First-principles data

| Formula | Space group | Functional | Result |
|---|---|---|---|
| BiFr2I6Na | Fm-3m | r2SCAN+rVV10 | me* (DOS) 0.89 m_0; Nc at 300 K 2.1e+19 per cm³; energy difference between the first and second conduction bands 1.10 eV; effective mass of a hole (m*h) 1.4 m_0; hole DOS effective mass 5.4 m_0; NV (300 K) 3.2e+20 per cm³ |
| C2F5LaN4Sr3 | Cm | r2SCAN | me* (DOS) 4.6 m_0; Nc at 300 K 2.5e+20 per cm³; energy difference between the first and second conduction bands 0.06 eV; effective mass of a hole (m*h) 3.6 m_0; hole DOS effective mass 3.4 m_0; NV (300 K) 1.5e+20 per cm³ |
| KI | Pm-3m | r2SCAN+rVV10 | me* (DOS) 0.30 m_0; Nc at 300 K 4.1e+18 per cm³; energy difference between the first and second conduction bands 0.98 eV; effective mass of a hole (m*h) 0.85 m_0; hole DOS effective mass 2.8 m_0; NV (300 K) 1.2e+20 per cm³ |
| AuBr2S2 | P-1 | r2SCAN+rVV10 | me* (DOS) 2.6 m_0; Nc at 300 K 1e+20 per cm³; energy difference between the first and second conduction bands 0.16 eV; effective mass of a hole (m*h) 0.75 m_0; hole DOS effective mass 1.2 m_0; NV (300 K) 3.5e+19 per cm³ |
| Br14Cs6Fe3 | P1 | r2SCAN+U+rVV10 | me* (DOS) 5.6 m_0; Nc at 300 K 3.3e+20 per cm³; E(next same-spin CB) − E(lowest CB) 0.00 eV; spin splitting between the conduction band edges 0.65 eV; effective mass of a hole (m*h) 28 m_0; hole DOS effective mass 6.6 m_0 |
| SiH2 | P21/m | r2SCAN+rVV10 | me* (DOS) 1.5 m_0; Nc at 300 K 4.5e+19 per cm³; energy difference between the first and second conduction bands 0.02 eV; effective mass of a hole (m*h) 1.2 m_0; hole DOS effective mass 2.5 m_0; NV (300 K) 9.7e+19 per cm³ |
| KLi6O6U | R-3m | r2SCAN+U | me* (DOS) 6.3 m_0; Nc at 300 K 4e+20 per cm³; E(next same-spin CB) − E(lowest CB) 0.02 eV; spin splitting between the conduction band edges 0.18 eV; hole DOS effective mass 20 m_0; NV (300 K) 2.3e+21 per cm³ |
| BiCaCl6Li | P-31c | r2SCAN+rVV10 | me* (DOS) 4.0 m_0; Nc at 300 K 2e+20 per cm³; energy difference between the first and second conduction bands 0.00 eV; effective mass of a hole (m*h) 7.8 m_0; hole DOS effective mass 15 m_0; NV (300 K) 1.5e+21 per cm³ |